Simulation summary

Compound  Space group  System  Theory  Remark  Result
alpha-quartz SiO2  P3221  Te on O's site, charge 0  r²SCAN  such values missed their lab check; the frozen core may make Si's shifts 10 to 20% too large  initial-state ΔE_B(Si 2p), defective minus perfect crystal, for a single atom 2.4 Å from the defect centre (lower signed value of 2 site types there) -0.19 eV; initial-state Si 2p core-level binding energy shift relative to the pristine crystal for an atom 2.4 Å from the defect center (higher value of 2 inequivalent site types at that distance) -0.06 eV; defect-induced change in the 2p binding energy of one silicon atom 3.3 Å from the center of the defect (initial-state model, relative to the perfect crystal) 0.12 eV; defect-induced change in the 2p binding energy of one silicon atom 3.6 Å from the center of the defect (initial-state model, relative to the perfect crystal) 0.06 eV
Si  -  substitutional Ti dopant, charge 0  r²SCAN  such values missed their lab check; one k-point can split like atoms by about 0.3 eV; the frozen core may make Si's shifts 10 to 20% too large  ΔE_B(Si 2p) relative to the perfect crystal (initial state, mean of 4 atoms 2.5 Å from the defect centre) -0.58 eV; ΔE_B(Si 2p) relative to the perfect crystal (initial state, mean of 11 atoms 3.9 Å from the defect centre) 0.04 eV
β-Si₃N₄  -  Sn at the Si position, charge 0  r²SCAN  such values missed their lab check; the frozen core may make Si's shifts 10 to 20% too large  initial-state Si 2p core-level binding energy shift relative to the pristine crystal, averaged over 2 atoms at 3.0 Å from the defect center (lower value of 2 inequivalent site types at that distance) -0.13 eV; initial-state Si 2p core-level binding energy shift relative to the pristine crystal for an atom 3.0 Å from the defect center (higher value of 2 inequivalent site types at that distance) -0.07 eV; initial-state ΔE_B(Si 2p), defective minus perfect crystal, for a single atom 3.1 Å from the defect centre (lower signed value of 2 site types there) -0.17 eV; mean Si 2p BE shift vs. defect-free bulk in the initial-state approximation (2 atoms 3.1 Å from the defect centre, higher-valued of 2 groups at this distance) -0.08 eV; ΔE_B(Si 2p) relative to the perfect crystal (initial state, mean of 2 atoms 3.2 Å from the defect centre) -0.14 eV
4H-SiC  P6₃mc  S at the C position, 4H polytype, charge +2, on the C site with 4 Si at 1.88 to 1.90 Å  r²SCAN  such values missed their lab check; the frozen core may make Si's shifts 10 to 20% too large  ΔE_B(Si 2p) relative to the perfect crystal (initial state, mean of 4 atoms 2.2 Å from the defect centre) 1.38 eV